Compound, Case, Theory, Remark, Result
non-crystalline In-Zn oxide of metal composition In:Zn = 1:3, "O atom (bonded to 4 Zn; 3.20 Å from the defect) at interstitial H (charge +1; as a hydroxyl; nearest metals Zn at 2.3 Å, In at 2.7 Å, Zn at 2.7 Å, Zn at 2.8 Å and In at 2.8 Å)", LAK on r²SCAN geometries, such values missed their lab check; a learned potential made the glass, ¹⁷O quadrupolar coupling constant C_Q 1.69 MHz
non-crystalline Ga-Zn oxide of metal composition Ga:Zn = 2:1, "O atom (bonded to 2 Ga and 1 Zn; 1.59 Å from the defect) at interstitial H (charge +1; as a hydroxyl; nearest metals Zn at 2.2 Å, Zn at 2.4 Å, Zn at 2.5 Å, Ga at 2.7 Å and Zn at 2.9 Å)", LAK on r²SCAN geometries, such values missed their lab check; a learned potential made the glass, ¹⁷O quadrupolar coupling constant C_Q 3.27 MHz
amorphous In-Ga-Zn oxide (In:Ga:Zn = 2:1:1), "O atom (bonded to 1 In and 2 Ga; 2.89 Å from the defect) at interstitial H (charge +1; as a hydroxyl; nearest metals Ga at 2.4 Å, In at 2.7 Å, In at 2.8 Å, Ga at 2.9 Å and Zn at 3.0 Å)", LAK on r²SCAN geometries, such values missed their lab check; a learned potential made the glass, ¹⁷O quadrupolar coupling constant C_Q 4.11 MHz
amorphous 5:1:3 indium-gallium-zinc oxide, "O atom (bonded to 3 In and 1 Zn; 2.69 Å from the defect) at interstitial H (charge +1; as a hydroxyl; nearest metals Zn at 2.4 Å, In at 2.5 Å, In at 2.8 Å, In at 3.0 Å and In at 3.1 Å)", LAK on r²SCAN geometries, such values missed their lab check; a learned potential made the glass, ¹⁷O quadrupolar coupling constant C_Q 1.89 MHz
amorphous 1:4:1 indium-gallium-zinc oxide, "O atom (bonded to 3 Ga at 1.83 to 1.99 Å), defect-free, quenched sample 1", LAK on r²SCAN geometries, such values missed their lab check; a learned potential made the glass, ¹⁷O quadrupolar coupling constant C_Q 5.22 MHz
amorphous InGaZnO4 (cooled at 270 K/ps), "O atom (bonded to 2 In and 1 Ga; 2.50 Å from the defect) at an O vacancy holding two H (charge +2; as one H on metal and a hydroxyl; the missing O was bonded to 2 In and 2 Ga; nearest metals Ga at 1.8 Å, In at 2.0 Å, Ga at 2.4 Å, In at 2.6 Å and In at 3.7 Å)", DFT (r2SCAN), such values missed their lab check; a learned potential made the glass, ¹⁷O quadrupolar coupling constant C_Q 5.80 MHz; asymmetry parameter η of the electric field gradient tensor 0.43
amorphous 1:2:1 indium-gallium-zinc oxide, "O atom (bonded to 2 In and 1 Ga; 3.04 Å from the defect) at interstitial H (charge +1; as a hydroxyl; nearest metals Zn at 2.4 Å, Ga at 2.4 Å, In at 2.4 Å, Ga at 2.8 Å and In at 2.8 Å)", LAK on r²SCAN geometries, such values missed their lab check; a learned potential made the glass, ¹⁷O quadrupolar coupling constant C_Q 4.61 MHz
non-crystalline In-Ga oxide of metal composition In:Ga = 1:1, "O atom (bonded to 3 In and 1 Ga at 1.85 to 2.49 Å), defect-free, quenched sample 3", r²SCAN with semicore states, such values missed their lab check; a learned potential made the glass, ¹⁷O quadrupolar coupling constant C_Q -3.45 MHz
amorphous In-Ga-Zn oxide (In:Ga:Zn = 2:2:1), "O atom (bonded to 3 In and 1 Ga at 1.83 to 2.49 Å), defect-free, quenched sample 8", DFT (r2SCAN), "such values missed their lab check; a learned potential made the glass; the sign means little, as η is near 1", ¹⁷O quadrupolar coupling constant C_Q -2.76 MHz; asymmetry parameter η of the electric field gradient tensor 0.94
amorphous 2:1:2 indium-gallium-zinc oxide, "O atom (bonded to 1 Ga and 2 Zn; to 1 Ga and 3 Zn without the defect; 2.83 Å from the defect) at an O vacancy holding two H (charge 0; as two H on metals; the missing O was bonded to 1 In, 1 Ga and 2 Zn; nearest metals Zn at 2.0 Å, Zn at 2.0 Å, Ga at 2.5 Å, In at 2.8 Å and Zn at 3.1 Å)", HSE06 on r²SCAN geometries, "such values missed their lab check; a learned potential made the glass; includes a lasting rearrangement of the glass; the sign means little, as η is near 1", ¹⁷O quadrupolar coupling constant C_Q -5.03 MHz
amorphous In-Ga-Zn oxide (In:Ga:Zn = 4:1:1), "O atom (bonded to 3 In and 1 Ga; 2.87 Å from the defect) at an O vacancy holding one H (charge -1; as H on metal; the missing O was bonded to 3 In and 1 Ga; nearest metals In at 1.6 Å, In at 1.7 Å, In at 2.5 Å, In at 3.3 Å and In at 3.4 Å)", LAK on r²SCAN geometries, "such values missed their lab check; a learned potential made the glass; it may ionize in a larger cell; metals trap two of the electrons, and in HSE06 such forms are almost never as stable as charge +1", ¹⁷O quadrupolar coupling constant C_Q -1.92 MHz
amorphous 1:3:2 indium-gallium-zinc oxide, "O atom (bonded to 1 Ga and 2 Zn; 3.64 Å from the defect) at an O vacancy holding one H (charge -1; as H on metal; the missing O was bonded to 3 Ga and 1 Zn; nearest metals Ga at 2.0 Å, Ga at 2.2 Å, Ga at 2.4 Å, Zn at 2.4 Å and Ga at 3.0 Å)", HSE06 on r²SCAN geometries, "such values missed their lab check; a learned potential made the glass; it may ionize in a larger cell; metals trap two of the electrons, and in HSE06 such forms are almost never as stable as charge +1; includes a lasting rearrangement of the glass", ¹⁷O quadrupolar coupling constant C_Q 5.56 MHz
amorphous 4:2:3 indium-gallium-zinc oxide, "O atom (bonded to 1 In and 2 Ga at 1.86 to 2.17 Å), defect-free, quenched sample 2", HSE06 on r²SCAN geometries, such values missed their lab check; a learned potential made the glass, ¹⁷O quadrupolar coupling constant C_Q 4.71 MHz
amorphous In-Ga-Zn oxide (In:Ga:Zn = 3:1:2), "O atom (bonded to 2 In and 1 Zn at 1.95 to 2.06 Å), defect-free, quenched sample 7", DFT (r2SCAN), such values missed their lab check; a learned potential made the glass, ¹⁷O quadrupolar coupling constant C_Q 4.95 MHz; asymmetry parameter η of the electric field gradient tensor 0.49
non-crystalline In-Zn oxide of metal composition In:Zn = 1:1, "O atom (bonded to 3 In and 1 Zn; 3.20 Å from the defect) at interstitial H (charge +1; as a hydroxyl; nearest metals In at 2.6 Å, In at 2.6 Å, In at 2.7 Å, In at 2.8 Å and In at 2.8 Å)", DFT (r2SCAN), such values missed their lab check; a learned potential made the glass; includes a lasting rearrangement of the glass, ¹⁷O quadrupolar coupling constant C_Q -2.47 MHz; asymmetry parameter η of the electric field gradient tensor 0.80
amorphous In-Ga-Zn oxide (In:Ga:Zn = 1:1:2), "O atom (bonded to 1 In and 3 Zn; 3.86 Å from the defect) at interstitial H (charge +1; as a hydroxyl; nearest metals Ga at 2.4 Å, Zn at 2.5 Å, Zn at 2.6 Å, Zn at 2.8 Å and Ga at 2.9 Å)", DFT (r2SCAN), such values missed their lab check; a learned potential made the glass, ¹⁷O quadrupolar coupling constant C_Q -0.72 MHz; asymmetry parameter η of the electric field gradient tensor 0.57
amorphous 3:1:1 indium-gallium-zinc oxide, "O atom (bonded to 2 In and 1 Ga; 2.77 Å from the defect) at interstitial H (charge -1; as H on metal; nearest metals Zn at 1.7 Å, In at 1.9 Å, In at 3.0 Å, In at 3.3 Å and Ga at 3.4 Å)", HSE06 on r²SCAN geometries, such values missed their lab check; a learned potential made the glass; usually not the lowest form at this charge, ¹⁷O quadrupolar coupling constant C_Q 5.10 MHz
amorphous 5:1:6 indium-gallium-zinc oxide, "O atom (bonded to 2 In, 1 Ga and 1 Zn; 3.16 Å from the defect) at an O vacancy holding one H (charge -1; as H on metal; the missing O was bonded to 3 In; nearest metals In at 1.9 Å, In at 2.2 Å, In at 2.4 Å, In at 2.5 Å and Ga at 3.6 Å)", HSE06 on r²SCAN geometries, "such values missed their lab check; a learned potential made the glass; it may ionize in a larger cell; metals trap two of the electrons, and in HSE06 such forms are almost never as stable as charge +1; includes a lasting rearrangement of the glass", ¹⁷O quadrupolar coupling constant C_Q -2.91 MHz
amorphous In-Zn oxide (In:Zn = 1:5), "O atom (bonded to 4 Zn at 1.94 to 2.36 Å), defect-free, quenched sample 1", HSE06 on r²SCAN geometries, such values missed their lab check; a learned potential made the glass, ¹⁷O quadrupolar coupling constant C_Q -2.47 MHz
Ga2O3 (amorphous), "O atom (bonded to 3 Ga; 2.89 Å from the defect) at an O vacancy (charge 0; the missing O was bonded to 3 Ga; nearest metals Ga at 1.4 Å, Ga at 1.6 Å, Ga at 2.1 Å, Ga at 3.0 Å and Ga at 3.4 Å)", HSE06 on r²SCAN geometries, such values missed their lab check; a learned potential made the glass, ¹⁷O quadrupolar coupling constant C_Q 5.21 MHz
non-crystalline In-Ga oxide of metal composition In:Ga = 3:1, "O atom (bonded to 3 In and 1 Ga; 2.61 Å from the defect) at an O vacancy holding one H (charge +1; as H on metal; the missing O was bonded to 1 In and 2 Ga; nearest metals Ga at 2.1 Å, In at 2.3 Å, Ga at 2.7 Å, Ga at 3.3 Å and In at 3.5 Å)", HSE06 on r²SCAN geometries, such values missed their lab check; a learned potential made the glass, ¹⁷O quadrupolar coupling constant C_Q 3.20 MHz
amorphous 1:1:4 indium-gallium-zinc oxide, "O atom (bonded to 1 In and 3 Zn; 2.65 Å from the defect) at interstitial H (charge -1; as a hydroxyl; nearest metals Ga at 2.5 Å, Zn at 2.6 Å, Zn at 2.6 Å, In at 2.6 Å and Zn at 2.7 Å)", LAK on r²SCAN geometries, "such values missed their lab check; a learned potential made the glass; it may ionize in a larger cell; metals trap two of the electrons, and in HSE06 such forms are almost never as stable as charge +1", ¹⁷O quadrupolar coupling constant C_Q 1.82 MHz
amorphous In2O3, "O atom (bonded to 4 In; 2.79 Å from the defect) at interstitial H (charge -1; as a hydroxyl; nearest metals In at 2.6 Å, In at 2.7 Å, In at 3.0 Å, In at 3.1 Å and In at 3.2 Å)", DFT (r2SCAN), "such values missed their lab check; a learned potential made the glass; it may ionize in a larger cell; metals trap two of the electrons, and in HSE06 such forms are almost never as stable as charge +1; includes a lasting rearrangement of the glass", ¹⁷O quadrupolar coupling constant C_Q 1.87 MHz; asymmetry parameter η of the electric field gradient tensor 0.70